Relaxed structures from a DFT study of Sc on Ga's site next to a vacancy of N in GaN (P63mc)

They can include metastable forms and reference structures, such as a clean host or a free molecule. Learned potentials proposed many of the starting structures, and made any amorphous part.

A periodic cell (Ga149N149Sc, charge -1, net moment 2 μB), relaxed in r2SCAN:
299
Lattice="15.919 0 0 -7.9595 13.7863 0 0 0 15.5531" pbc="T T T"
Ga -0.002 1.836 -0.001
Ga 3.183 1.84 -0.001
Ga 6.369 1.836 -0.001
Ga -1.593 4.593 0.001
Ga 1.588 4.59 0.005
Ga 4.779 4.59 0.005
Ga 7.959 4.593 0.001
Ga 11.143 4.592 0
Ga -0.004 7.347 -0.001
Ga 3.183 7.331 0.005
Ga 6.37 7.347 -0.001
Ga -3.186 7.351 0.001
Ga 9.553 7.351 0.001
Ga -4.776 10.11 0
N 3.183 12.864 1.949
N -0.002 1.835 1.954
N 3.183 1.834 1.955
N 6.368 1.835 1.954
N 9.551 1.836 1.953
N 12.734 1.836 1.953
N -1.594 4.592 1.956
N 1.59 4.584 1.964
N 4.776 4.584 1.964
N 7.96 4.592 1.956
N 11.143 4.593 1.955
N 3.183 7.341 1.971
N -3.187 7.352 1.956
N -0.007 7.352 1.959
N 6.373 7.352 1.959
N 9.553 7.352 1.956
N -4.776 10.11 1.954
N -1.596 10.11 1.952
N 1.586 10.109 1.953
N 4.78 10.109 1.953
N 7.962 10.11 1.952
N -6.368 12.867 1.953
N -3.185 12.867 1.953
N -0.001 12.866 1.951
N 6.367 12.866 1.951
Ga 1.591 0.918 2.592
Ga 4.775 0.918 2.592
Ga 7.959 0.916 2.59
Ga 11.143 0.914 2.589
Ga 14.326 0.916 2.59
Ga -0.002 3.673 2.595
Ga 3.183 3.672 2.596
Ga 6.368 3.673 2.595
Ga 9.551 3.674 2.593
Ga 12.734 3.674 2.593
Ga -1.594 6.432 2.593
Ga 1.589 6.429 2.589
Ga 4.778 6.429 2.589
Ga 7.96 6.432 2.593
Ga 11.143 6.432 2.593
Ga -3.185 9.19 2.591
Ga -0.002 9.19 2.59
Ga 3.183 9.186 2.577
Ga 6.368 9.19 2.59
Ga 9.551 9.19 2.591
Ga -4.776 11.948 2.592
Ga -1.593 11.947 2.589
Ga 1.591 11.943 2.586
Ga 4.775 11.943 2.586
Ga 7.959 11.947 2.589
N 1.591 0.919 4.547
N 4.775 0.919 4.547
N 7.958 0.919 4.545
N 11.143 0.919 4.543
N 14.327 0.919 4.545
N -0.003 3.675 4.548
N 3.183 3.674 4.549
N 6.369 3.675 4.548
N 9.551 3.675 4.546
N 12.734 3.675 4.546
N -1.595 6.432 4.546
N 1.588 6.431 4.544
N 4.778 6.431 4.544
N 7.962 6.432 4.546
N 11.143 6.432 4.547
N -3.186 9.191 4.545
N -0.004 9.191 4.543
N 3.183 9.193 4.537
N 6.37 9.191 4.543
N 9.552 9.191 4.545
N -4.776 11.949 4.546
N -1.594 11.949 4.543
N 7.96 11.949 4.543
N 1.59 11.95 4.541
N 4.776 11.95 4.541
Ga -0.001 1.839 5.187
Ga 3.183 1.839 5.188
Ga 6.367 1.839 5.187
Ga 9.551 1.837 5.184
Ga 12.734 1.837 5.184
Ga -1.593 4.595 5.186
Ga 1.591 4.596 5.185
Ga 4.775 4.596 5.185
Ga 7.959 4.595 5.186
Ga 11.143 4.595 5.186
Ga -3.184 7.352 5.185
Ga -0.001 7.352 5.181
Ga 3.183 7.354 5.175
Ga 6.367 7.352 5.181
Ga 9.551 7.352 5.185
Ga -4.776 10.11 5.184
Ga -1.593 10.11 5.182
Ga 1.591 10.109 5.177
Ga 4.775 10.109 5.177
Ga 7.959 10.11 5.182
Ga -6.369 12.868 5.185
Ga -3.184 12.868 5.185
Ga -0.001 12.867 5.182
Ga 3.183 12.866 5.18
Ga 6.367 12.867 5.182
N 0 1.841 7.139
N 3.183 1.84 7.14
N 6.366 1.841 7.139
N 9.55 1.839 7.137
N 12.735 1.839 7.137
N -1.593 4.596 7.138
N 1.593 4.597 7.134
N 4.774 4.597 7.134
N 7.959 4.596 7.138
N 11.143 4.595 7.138
N -3.185 7.353 7.137
N -0.002 7.353 7.13
N 3.183 7.36 7.124
N 6.368 7.353 7.13
N 9.551 7.353 7.137
N -4.776 10.112 7.137
N -1.597 10.113 7.134
N 1.587 10.114 7.128
N 4.78 10.114 7.128
N 7.963 10.113 7.134
N -6.368 12.87 7.138
N -3.185 12.87 7.138
N -0.004 12.871 7.134
N 3.183 12.87 7.131
N 6.37 12.871 7.134
Ga 1.592 0.922 7.78
Ga 4.774 0.922 7.78
Ga 7.957 0.922 7.778
Ga 11.143 0.919 7.777
Ga 14.328 0.922 7.778
Ga 0.003 3.682 7.781
Ga 3.183 3.682 7.781
Ga 6.363 3.682 7.781
Ga 9.55 3.677 7.779
Ga 12.736 3.677 7.779
Ga -1.59 6.435 7.779
Ga 1.597 6.44 7.775
Ga 4.769 6.44 7.775
Ga 7.956 6.435 7.779
Ga 11.143 6.435 7.779
Ga -3.185 9.192 7.777
Ga -0.003 9.19 7.77
Ga 3.183 9.196 7.772
Ga 6.369 9.19 7.77
Ga 9.551 9.192 7.777
Ga -4.776 11.95 7.778
Ga -1.593 11.949 7.777
Ga 7.959 11.949 7.777
Ga 1.59 11.951 7.77
Ga 4.776 11.951 7.77
N 1.593 0.924 9.732
N 4.774 0.924 9.732
N 7.955 0.926 9.73
N 11.143 0.922 9.729
N 14.33 0.926 9.73
N 0.002 3.682 9.732
N 3.183 3.682 9.732
N 6.364 3.682 9.732
N 9.551 3.677 9.731
N 12.735 3.677 9.731
N -1.594 6.435 9.727
N 1.593 6.437 9.714
N 4.773 6.437 9.714
N 7.96 6.435 9.727
N 11.143 6.434 9.73
N -3.188 9.191 9.728
N -0.013 9.189 9.715
N 3.183 9.23 9.714
N 6.379 9.189 9.715
N 9.554 9.191 9.728
N -4.776 11.951 9.73
N -1.595 11.951 9.729
N 1.585 11.965 9.718
N 4.781 11.965 9.718
N 7.961 11.951 9.729
Ga 0.002 1.848 10.373
Ga 3.183 1.849 10.373
Ga 6.364 1.848 10.373
Ga 9.55 1.839 10.37
Ga 12.735 1.839 10.37
Ga -1.591 4.6 10.371
Ga 1.594 4.614 10.376
Ga 4.772 4.614 10.376
Ga 7.957 4.6 10.371
Ga 11.143 4.596 10.37
Ga -3.183 7.353 10.371
Ga 0.009 7.352 10.374
Ga 6.358 7.352 10.374
Ga 9.549 7.353 10.371
Ga -4.776 10.111 10.37
Ga -1.595 10.109 10.369
Ga 1.571 10.121 10.354
Ga 4.795 10.121 10.354
Ga 7.961 10.109 10.369
Ga -6.368 12.872 10.371
Ga -3.185 12.872 10.371
Ga -0.003 12.873 10.371
Ga 3.183 12.865 10.365
Ga 6.369 12.873 10.371
Ga 3.183 7.368 10.46
N 9.552 1.836 12.323
N 12.733 1.836 12.323
N 0.004 1.854 12.325
N 3.183 1.854 12.326
N 6.362 1.854 12.325
N -1.598 4.592 12.323
N 1.595 4.628 12.327
N 4.771 4.628 12.327
N 7.964 4.592 12.323
N 11.143 4.592 12.324
N -0.039 7.349 12.318
N 6.405 7.349 12.318
N -3.195 7.352 12.323
N 9.561 7.352 12.323
N -4.776 10.116 12.322
N -1.618 10.117 12.32
N 1.517 10.137 12.288
N 4.849 10.137 12.288
N 7.984 10.117 12.32
N -6.365 12.877 12.323
N -3.187 12.877 12.323
N -0.009 12.882 12.322
N 3.183 12.862 12.318
N 6.375 12.882 12.322
Sc 3.183 8.963 12.835
Ga 1.675 6.514 12.946
Ga 4.691 6.514 12.946
Ga -0.023 9.187 12.95
Ga 6.389 9.187 12.95
Ga 1.593 0.931 12.961
Ga 4.773 0.931 12.961
Ga 7.953 0.928 12.961
Ga 11.143 0.91 12.958
Ga 14.332 0.928 12.961
Ga 0.01 3.701 12.962
Ga 3.183 3.705 12.962
Ga 6.356 3.701 12.963
Ga 9.551 3.673 12.962
Ga 12.734 3.673 12.962
Ga -1.599 6.43 12.964
Ga 7.966 6.43 12.964
Ga 11.143 6.43 12.962
Ga -3.192 9.19 12.961
Ga 9.558 9.19 12.961
Ga 1.584 11.939 12.952
Ga 4.783 11.939 12.952
Ga -4.776 11.953 12.96
Ga -1.595 11.951 12.957
Ga 7.961 11.951 12.957
N 1.591 0.919 14.915
N 4.775 0.919 14.915
N 7.959 0.916 14.915
N 11.143 0.913 14.913
N 14.326 0.916 14.915
N -0.004 3.671 14.917
N 3.183 3.673 14.919
N 6.371 3.671 14.917
N 9.552 3.672 14.916
N 12.733 3.672 14.916
N -1.602 6.429 14.919
N 7.968 6.429 14.919
N 11.143 6.429 14.917
N -3.188 9.189 14.916
N -0.009 9.187 14.912
N 6.375 9.187 14.912
N 9.554 9.189 14.916
N -4.776 11.948 14.915
N -1.594 11.947 14.913
N 1.59 11.942 14.91
N 4.777 11.942 14.91
N 7.961 11.947 14.913
N 1.573 6.415 14.952
N 4.794 6.415 14.952
N 3.183 9.168 14.955
Ga -1.592 10.107 15.55
Ga 1.598 10.094 15.543
Ga 4.768 10.094 15.543
Ga 7.958 10.107 15.55
Ga 0.002 12.861 15.548
Ga 3.183 12.856 15.545
Ga 6.364 12.861 15.548
Ga 9.552 1.833 15.551
Ga 12.734 1.833 15.551
Ga -6.369 12.867 15.551
Ga -3.184 12.867 15.551
